{"compound": "FeMoPBi", "space_group": "P3m1", "system": "+1.12% shear strain between [0001] and [1-100]", "method": "SCAN", "density of states at the Fermi level [states/eV per atom]": 0.671, "mean Fermi velocity [10⁵ m/s]": 3.041, "spin polarisation near the Fermi level [%]": -53.59, "largest spin moment on one atom [μB]": 1.877}
{"compound": "Co3Ni5B4", "space_group": "Amm2", "system": "-2% biaxial strain in the (001) plane", "method": "DFT (PBE)", "longest distance from B to its first shell of neighbours [Å]": 2.205, "strain normal to the (001) plane [%]": 1.759}
{"compound": "GeTiO4", "space_group": "P-4m2, No. 115", "method": "AM05", "volume [Å³/atom]": 10}
{"compound": "thortveitite-type indium germanate", "system": "+1% uniaxial strain along [001]", "method": "GW (G₀W₀@PBE)", "calculated smallest direct gap [eV]": 3.697, "measured": "unstrained In2Ge2O7 (C2/m): band gap 4.43 eV"}